Simulation summary

Calculations on Ba3RhZn2 (Pnma) with r²SCAN yield a minimum rhodium–zinc bond distance d_min of 2.58 angstrom, a minimum barium–rhodium bond distance d_min of 3.21 angstrom and a minimum barium–zinc bond distance d_min of 3.23 angstrom.
Calculations on HfNiPtZn (I-4m2) with r²SCAN yield an interband contribution to ε2 at 0.5 eV of 56, an interband contribution to ε2 at 0.75 eV of 42, an interband contribution to ε2 at 1 eV of 38, an interband contribution to ε2 at 1.25 eV of 30, an interband contribution to ε2 at 1.5 eV of 29 and an interband contribution to ε2 at 2 eV of 26.
Calculations on Ca2Ni15Zn2 (R-3m) with r²SCAN yield a compression modulus of 148 GPa.
With r²SCAN, we obtain for NbCo7 (Fm-3m) a shortest Co–Co distance of 2.54 angstrom and a minimum niobium–cobalt bond distance d_min of 2.54 angstrom.
With r²SCAN, we obtain for La2O (P4/mmm) a real relative permittivity (n² − k²) at 633 nm of -13 and an imaginary part of the relative permittivity at 633 nm of 12.
With r²SCAN, we obtain for Ir2PtZn6 (P6/mmm) an E_f of -0.29 eV per atom.
Calculations on YSc6Mg (P-6m2) with r²SCAN yield an absorption cross section per unit volume of a small sphere in water from 400 to 700 nm of 20 μm²/μm³ and an absorption cross section per unit volume of a small sphere in water from 700 to 1350 nm of 5.8 μm²/μm³.
Calculations on Ti4N3 (Cmmm) with r²SCAN yield an interband contribution to ε2 at 0.5 eV of 45, an interband contribution to ε2 at 0.75 eV of 35, an interband contribution to ε2 at 1 eV of 31, an interband contribution to ε2 at 1.25 eV of 27, an interband contribution to ε2 at 1.5 eV of 28 and an interband contribution to ε2 at 2 eV of 23.
Calculations on LaFeIn5 (P4/mmm) with r²SCAN yield a net spin moment of 0.00 μB per atom.
Calculations on Nb2VGa2 (P4/mbm) with r²SCAN yield a real relative permittivity (n² − k²) at 633 nm of 4.2 and an imaginary part of the relative permittivity at 633 nm of 20.
With r²SCAN, we obtain for MgRhCu (Imma) a hyperbolic window width of 0.00 eV and a mean imaginary part of the interband dielectric function from 800 to 2500 nm of 38.
With r²SCAN, we obtain for Mg2Pd8Bi (C2/m) a ρ × λ (worst axis) of 24.1 ×10⁻¹⁶ Ω m².